HfO2 on InGaZn4O7 (both amorphous), O vacancy with added 2 H (charge +4; 1.0 Å into the amorphous InGaZn4O7 from the interface; nearest its centre are In at 2.1 Å, H at 2.1 Å and O at 2.3 Å) in a stack by PBEsol on HSE06 geometries (remark: atoms' shifts narrowly missed their lab check; one small model of the interface; includes a wider rearrangement of the stack; the passivant doesn't stay bonded at the defect) → change in initial-state Hf 4f binding energy caused by the defect at one atom 2.9 Å from its centre 0.05 eV, change in initial-state Zn 2p binding energy caused by the defect at one atom 3.0 Å from its centre 1.64 eV, change in initial-state O 1s binding energy caused by the defect at one atom 3.0 Å from its centre 0.63 eV, change in initial-state O 1s binding energy caused by the defect at one atom 3.1 Å from its centre 0.50 eV, defect-induced chemical shift of the oxygen 1s binding energy (initial state, one atom, lower-valued of 2 environments at 3.2 Å from the defect centre) 0.52 eV, defect-induced initial-state O 1s binding-energy shift for one atom 3.2 Å from the defect center (higher-valued of 2 site types at that distance) 1.08 eV